formula, space group, system, theory, remark, result
θ-Al2Cu, -, -, r2SCAN+rVV10, -, electronic density of states near the Fermi level (within about 0.2 eV) 0.317 states/eV per atom
Cd3Se3SnTe, "Pm, No. 6", in the SnGe3Se3Te lattice, rev-vdW-DF2, -, electronic density of states near the Fermi level (within about 0.2 eV) 0.171 states/eV per atom
manganese aluminum antimonide (Mn2AlSb3), "P-6m2, No. 187", at 9 GPa, DFT-LDA, doubtful, electronic density of states near the Fermi level (within about 0.2 eV) 0.590 states/eV per atom
rock-salt NbC, Fm-3m, -, DFT (PBE), -, electronic density of states near the Fermi level (within about 0.2 eV) 0.372 states/eV per atom; average Fermi velocity 8.003 10⁵ m/s; directionally averaged bare plasma frequency 7.426 eV; orientation-averaged ρλ product 7.213 10⁻¹⁶ Ω m²
CrCoNi2B4, Pm, "+1.5% biaxial strain in the (001) plane, other dimensions held", DFT-LDA, -, electronic density of states near the Fermi level (within about 0.2 eV) 0.503 states/eV per atom
WReSSe3, P3m1, -, PBE+D3(BJ), -, electronic density of states near the Fermi level (within about 0.2 eV) 0.578 states/eV per atom; spin polarisation of the electronic states near the Fermi level 9.70 %; maximum local spin moment 0.219 Bohr magnetons
B2 OsSi, -, strained +1.5% in shear between [110] and [001], optB88-vdW, doubtful, electronic density of states near the Fermi level (within about 0.2 eV) 0.148 states/eV per atom
eta-Cu2In, "P6_3/mmc, No. 194", in the Ni2In lattice, DFT-LDA, -, electronic density of states near the Fermi level (within about 0.2 eV) 0.180 states/eV per atom
lithium yttrium silver phosphide (LiYAgP2), "Pmmm, No. 47", -, vdW-DF-cx, -, electronic density of states near the Fermi level (within about 0.2 eV) 0.451 states/eV per atom; polycrystalline shear modulus in the Voigt-Reuss-Hill approximation 30.63 GPa; Young's modulus (Voigt–Reuss–Hill average) 81.56 GPa; VRH Poisson's ratio 0.331; isotropic aggregate VP 4.872 km s⁻¹; transverse sound velocity vt of the polycrystalline aggregate 2.446 km s⁻¹
SnGe, Pmna, +1% biaxial strain in the (001) plane, r2SCAN meta-GGA, -, electronic density of states near the Fermi level (within about 0.2 eV) 0.068 states/eV per atom; elastic strain energy 1.407 meV atom⁻¹; average in-plane stress (tensile positive) 0.877 GPa
TiVGe2Si2, F222, -, DFT (PBEsol), -, electronic density of states near the Fermi level (within about 0.2 eV) 0.352 states/eV per atom
B2 AuLi, -, "+3% equibiaxial strain in (111), other strain components zero", PW91, -, electronic density of states near the Fermi level (within about 0.2 eV) 0.226 states/eV per atom; average Fermi velocity 11.11 10⁵ m/s; elastic strain energy 10.70 meV atom⁻¹; average in-plane stress (tensile positive) 3.492 GPa
tantalum tin sulfide (TaSnS4), "P-6m2, No. 187", -, DFT-LDA, -, electronic density of states near the Fermi level (within about 0.2 eV) 0.525 states/eV per atom
rock-salt OSm, -, -, DFT (PBEsol), -, electronic density of states near the Fermi level (within about 0.2 eV) 3.677 states/eV per atom; average Fermi velocity 0.557 10⁵ m/s; spin polarisation of the electronic states near the Fermi level 95.96 %; maximum local spin moment 5.630 Bohr magnetons
CaMnBi2, I-4m2, +1.5% uniaxial strain along [100], DFT (PBEsol), doubtful, electronic density of states near the Fermi level (within about 0.2 eV) 0.266 states/eV per atom
YSn2 intermetallic, "Fd-3m, No. 227", -, rSCAN, -, electronic density of states near the Fermi level (within about 0.2 eV) 0.817 states/eV per atom